Calculated properties

TiCr2 (Fd-3m) by PBEsol+DMFT => largest lasting magnetic moment of any d shell in the paramagnetic regime 0.108 μ_B, maximum equal-time d-shell moment 1.993 μ_B
rhombohedral BiFeO3 (R3c), Pt substituting for Fe, 1 in 8 by PBEsol+DMFT => largest lasting magnetic moment of any d shell in the paramagnetic regime 4.695 μ_B, maximum equal-time d-shell moment 4.723 μ_B
CoPdO2 delafossite, substitutional Au impurity at the Co site, on 1 of 7 sublattice sites by PBEsol+DMFT => largest lasting magnetic moment of any d shell in the paramagnetic regime 0.195 μ_B, maximum equal-time d-shell moment 1.040 μ_B
Ni2PdCo4 (Cm) by PBEsol+DMFT => largest lasting magnetic moment of any d shell in the paramagnetic regime 1.304 μ_B, maximum equal-time d-shell moment 1.780 μ_B, QP mass enhancement 2.844
A15 Cr3Rh (Pm-3n) by PBEsol+DMFT => largest lasting magnetic moment of any d shell in the paramagnetic regime 0.548 μ_B, maximum equal-time d-shell moment 2.116 μ_B
GaCrB2O6 (R-3), substitutional Si impurity at the B site, on 1 of 8 sublattice sites by PBEsol+DMFT => largest lasting magnetic moment of any d shell in the paramagnetic regime 3.861 μ_B, maximum equal-time d-shell moment 3.919 μ_B
Cu3RuO6 (R-3), substitutional Os impurity at the Ru site (site 2 of 2), on 1 of 4 sublattice sites by PBEsol+DMFT => largest lasting magnetic moment of any d shell in the paramagnetic regime 1.771 μ_B, maximum equal-time d-shell moment 2.329 μ_B
GaCo2Ir (F-43m) by PBEsol+DMFT => largest lasting magnetic moment of any d shell in the paramagnetic regime 1.758 μ_B, maximum equal-time d-shell moment 1.965 μ_B
NbZrHf2S8 (P3m1), substitutional Cl impurity at the S site (site 1 of 8), on 1 of 32 sublattice sites by PBEsol+DMFT => largest lasting magnetic moment of any d shell in the paramagnetic regime 0.293 μ_B, maximum equal-time d-shell moment 1.699 μ_B
Al2CoFe (Pmma) by PBEsol+DMFT => largest lasting magnetic moment of any d shell in the paramagnetic regime 0.505 μ_B, maximum equal-time d-shell moment 1.690 μ_B
(001) CrHfP surface (Pnma), d_slab = 11.2 Å by PBEsol+DMFT => largest lasting magnetic moment of any d shell in the paramagnetic regime 0.821 μ_B, maximum equal-time d-shell moment 2.099 μ_B, QP mass enhancement 1.506
MnInI3, (110)-oriented slab, ≈8-Å-thick layer with the outermost I substituted by Cl, indices in the ordered crystal's lattice basis by PBEsol+DMFT => largest lasting magnetic moment of any d shell in the paramagnetic regime 4.837 μ_B, maximum equal-time d-shell moment 4.854 μ_B